DFT results

When AgMgSr6 (I4/mmm) is calculated with DFT-PBEsol, the lowest optical phonon frequency at Γ (imaginary shown as negative) is 40.42 1/cm.